Simulation summary

r2SCAN molecular dynamics predicts that one impact of a neutral 25 eV F atom on rearranged form of amorphous SiO2 with F (incident along the normal, on a line that passes 0.56 Å from F 1.4 Å below the top and 0.92 Å from Si 2.3 Å below the top, slab at 0 K) (remark: the slab is thin for this impact; one trajectory, not a mean; a learned potential made the glass) has a total kinetic energy of the atoms remaining at the end of the 236 fs trajectory of 6.58 eV, a ΔPE at the last time step (236 fs) of 9.97 eV and a time-integrated power lost through damping to the surrounding solid at the end of the 236 fs trajectory of 7.42 eV.
HSE06 gives Ba on Hf's site next to N on O's site in monoclinic HfO2 in P21/c (charge +2, spin 1/2, on the O site with 3 Hf at a mean 2.08 Å, about C1 symmetry, nucleus: Hf with 6 O at 2.00 to 2.22 Å, 3.26 Å from the atom with the most spin) a local spin population from Voronoi analysis of 0.006 electrons, a net p-electron spin within the atom's projector augmented-wave sphere of 0.001 electrons and a d contribution to the site's PAW-sphere spin magnetisation of 0.005 electrons.